bare α-Al2O3(0001), Si atom (in H8NSi3; bonded to 2 H and N, and to 3 O of the surface) of reacted trisilylamine (split into H8NSi3 (on Al and O) and H (on Al)), coverage 0.73 per nm² / HSE06 ΔSCF on r2SCAN+rVV10 geometries (remark: its lab check passed, but had no case like this; other products may be lower) / Si 2p3/2 XPS binding energy referred to the vacuum level of the surface before adsorption and calibrated to a single measured peak 106.29 eV
clean Ru(0001), RuO4 adsorbed on a full inhibitor layer of pyridine (bound by pyridine → pyridine*; 2.5 per nm²), lateral cell area: 1.57 nm² / optB88-vdW//r2SCAN+rVV10 (remark: not checked against measurements) / molecular E_ads, negative for exothermic adsorption -2.38 eV
rutile SnO2 (space group P4_2/mnm, no. 136), Li_i / DFT-HSE06 (remark: a lower state may be missing; this method missed its lab check) / max. stable charge state q 1 e / lower limit of the stable charge states 0.00 e
single Nb atom on S-deficient freestanding monolayer 1T-ZrS2, one S atom removed from the top surface / r2SCAN+rVV10 (remark: not checked against measurements) / permeation barrier through the sheet from the upper side, relative to the adsorption site where the atom lands 1.52 eV / permeation barrier through the sheet from the lower side, relative to the adsorption site where the atom lands 2.27 eV